Calculated properties

With r2SCAN+rVV10, we obtain for Y6BiAs4 (Cmcm, orthorhombic) a density of states at the Fermi level with spin-orbit coupling of 0.34 per eV per atom.

Calculations on C4H11NO4 (Pca21, orthorhombic) with r2SCAN+rVV10 shifted to the HSE06 gap yield a long-wavelength index of refraction of 1.55, an electronic dielectric constant of 2.41, a refractive index at 589 nm of 1.56, a long-wavelength birefringence of 0.079, a Δn(589 nm) of 0.083 and an Abbe number of 72.

Calculations on CaSnF4 (P4/mmm, tetragonal) with r2SCAN meta-GGA yield an electron eff. mass (ab plane) of 0.60 mₑ and an electron effective mass me* along the c direction of 0.58 mₑ.

With r2SCAN meta-GGA, we obtain for KBrF4 (I4/mcm, tetragonal) a shear modulus G of 8.7 GPa, a Young's modulus of 23.4 GPa, a ν of 0.34, a mass density of 3.08 g/cm3, a B of 24.3 GPa and a universal anisotropy factor AU of 0.81.

Calculations on FeCo2Rh9 (P4/mmm, tetragonal) with r2SCAN meta-GGA yield a N(EF) of 0.85 per eV per atom.

With r2SCAN+rVV10, we obtain for Nb3VTe8 (P-6m2, hexagonal) a volume scaling exponent of the magnetic moment of 1.48 and a B of 29.8 GPa.

Calculations on Ta3W (Cmmm, orthorhombic) with r2SCAN meta-GGA yield an absorption cross section per particle volume (C_abs/V) for a small sphere immersed in water, 400 to 700 nm of 14 μm²/μm³ and an absorption cross section per particle volume (C_abs/V) for a small sphere immersed in water, 700 to 1350 nm of 5.8 μm²/μm³.

With r2SCAN meta-GGA, we obtain for Na3ReO4(OH)2 (P21/m) an energy separation between the two highest valence bands of 0.00 eV.